DFT results

Crystal & System & Theory & Remark & Log10 of the rate constant of the reaction from the adsorbed state in s⁻¹ (250 °C) \\
\hline
amorphous HfO2 with 6.7 OH per nm² & reaction O-H* + ZrCp(NMe2)3 → O-Zr(C5H5)(NMe2)2* + HNMe2 (ZrCp(NMe2)3 = (cyclopentadienyl)tris(dimethylamido)zirconium) at a full inhibitor layer of butanethiol (bound by BuSH + OH* → C4H9S* + H2O; 3.3 per nm²), 1.19 nm² cell, gas at 10 Pa & transition-state theory on optB88-vdW//r2SCAN+rVV10 & not checked against measurements; a surface atom is drawn up, over an unknown barrier; from a constrained structure, not a true saddle; one patch of a glass that a learned potential made; with estimated vibrations & -5.9 \\
amorphous MoO3 with 4.1 OH per nm² (a model of molybdenum's native oxide), carrying the product of Ru(PhEt)(Et-chd) → Ru(PhEt)* + Et-chd & reaction Ru(PhEt)* + H2 → RuH(PhEt·H)*, surface cell area 1.46 nm², p = 10 Pa & transition-state theory on rev-vdW-DF2//r2SCAN+rVV10 & not checked against measurements; a lower path may exist; a structure isn't fully relaxed; an approximate top, which may be no true saddle; includes a rearrangement of the surface; its electronic state is in doubt; one patch of a glass that a learned potential made; the precursor's own reaction is doubtful; with estimated vibrations & 4.8 \\